{"formula": "wurtz-stannite Cu2MnSiS4", "case": "(120) slab, CuS-terminated, with MnS and S beneath, from the bulk band edges", "xc": "DFT (r2SCAN)", "ionization potential [eV]": 5.18}
{"formula": "ordered CuAlTe0.5Se1.5", "sg": "C2", "case": "(20-1) slab, Cu-terminated, with Se beneath, from the bulk band edges", "xc": "hybrid DFT (HSE06)", "ionization potential [eV]": 5.71}
{"formula": "ScSe2", "sg": "P-1", "case": "(010) slab, Se-terminated, with Se and Sc beneath, from the bulk band edges", "xc": "r2SCAN+rVV10", "ionization potential [eV]": 6.12}
{"formula": "Mg3VO4", "sg": "P2/c", "case": "(121) slab, Mg3VO4-terminated, with Mg3VO4 beneath, from the bulk band edges", "xc": "hybrid DFT (HSE06)", "ionization potential [eV]": 2.94}
{"formula": "BaZr4(PO4)6", "sg": "R-3", "case": "(0001) surface, ending in Zr over 3 O, from the bulk band edges", "xc": "hybrid DFT (HSE06)", "ionization potential [eV]": 9.48}
{"formula": "ZnP2N4", "sg": "R-3", "case": "(02-21) slab, P-terminated, with N, P and ZnN3 beneath, from the bulk band edges", "xc": "DFT (r2SCAN)", "ionization potential [eV]": 6.65}
{"formula": "Sr2Ga2S5", "sg": "Pbca", "case": "(001) surface, ending in half a plane of Sr over half a plane of Sr and S, from the bulk band edges", "xc": "DFT (r2SCAN)", "ionization potential [eV]": 4.99}
{"formula": "CsN3O4", "sg": "Pca21", "case": "(010) surface, ending in O over O and O, from the bulk band edges", "xc": "DFT (r2SCAN)", "ionization potential [eV]": 7.10}
{"formula": "strontium metavanadate", "sg": "C2/c", "case": "(100) slab, terminated by a half-occupied layer of O, with O, V, a half-occupied layer of O and Sr beneath, from the bulk band edges", "xc": "DFT (r2SCAN)", "ionization potential [eV]": 8.80}
{"formula": "Gd2Mo2O7", "sg": "I41/a", "case": "(100) slab, terminated by a half-occupied layer of O, with a half-occupied layer of GdMo, a half-occupied layer of O and GdMoO3 beneath, from the bulk band edges", "xc": "hybrid DFT (HSE06)", "ionization potential [eV]": 3.97}
{"formula": "ordered Ba0.5Sr0.5As", "sg": "P-62m", "case": "(10-10) slab, Ba-terminated, with 2 As beneath, from the bulk band edges", "xc": "hybrid DFT (HSE06)", "ionization potential [eV]": 3.15}
{"formula": "ordered CdTe0.5Se0.5", "sg": "I-42d", "case": "(001) slab, terminated by a half-occupied layer of Cd, with TeSe beneath, from the bulk band edges", "xc": "r2SCAN+rVV10", "ionization potential [eV]": 5.46}
{"formula": "SrRhF6", "sg": "P-1", "case": "(1-10) slab, F-terminated, with F and F beneath, from the bulk band edges", "xc": "DFT (r2SCAN)", "ionization potential [eV]": 8.09}
{"formula": "CaBi2O4", "sg": "C2/c", "case": "(11-1) slab, O-terminated, with Bi, BiO, 2 O, O and Bi beneath, from the bulk band edges", "xc": "hybrid DFT (HSE06)", "ionization potential [eV]": 6.04}
{"formula": "Bi3AsTe3", "sg": "P21/m", "case": "(001) surface, ending in BiAsTe over Bi, from the bulk band edges", "xc": "r2SCAN+rVV10", "ionization potential [eV]": 4.80}
{"formula": "beta-TeO2", "sg": "Pbca", "case": "(010) surface, ending in O over Te, O and O, from the bulk band edges", "xc": "hybrid DFT (HSE06)", "ionization potential [eV]": 7.66}